Task: estimate the r2SCAN on HSE06 geometries result for Hf-site Os (OsHf) in monoclinic hafnium(IV) oxide (charge +1, spin 3/2, about C1 symmetry, nucleus: Hf with 7 O at 2.04 to 2.21 Å, 3.19 Å from the atom with the most spin) (remark: hardly checked against measurements for such a metal; the isotropic part lacks core polarization).
Answer: Hf-177 isotropic HFCC 10.5 MHz and dipolar ¹⁷⁷Hf hyperfine coupling constant T (A∥ = a_iso + 2T) 0.68 MHz

Task: estimate the PBEsol on HSE06 geometries result for Hf-site Co (CoHf) in hafnium zirconate [Pc, no. 7] (polar orthorhombic phase, Hf and Zr in alternate (001) planes, charge -2, spin 3/2, about C1 symmetry, nucleus: Hf with 7 O at 2.04 to 2.30 Å, 3.71 Å from the atom with the most spin) (remark: hardly checked against measurements for such a metal; the isotropic part lacks core polarization).
Answer: Hf-177 isotropic HFCC 1.31 MHz and dipolar ¹⁷⁷Hf hyperfine coupling constant T (A∥ = a_iso + 2T) 0.17 MHz